Compound  Symmetry  Case  Method  Substitution energy [eV]
tetragonal Mg$_2$CuInS$_4$  I$\bar{4}$2m  point defect Bi$_{S}$, substitution level 1/16  MACE-MPA-0 (machine-learned potential)  2.9
rhombohedral Ti$_4$W$_4$C$_5$  R3m  point defect B$_{C}$ (site 2 of 3), substitution level 1/10  r2SCAN+D3(BJ)  0.4
α-LaB$_3$O$_6$  -  point defect Al$_{B}$ (3-fold site), substitution level 1/12  r2SCAN+D4  -1.0
trigonal Sc$_2$Ru$_3$Sn  P$\bar{3}$m1  point defect Fe$_{Ru}$ (next to 6 Sc and 2 Sn), substitution level 1/18  PBEsol  0.8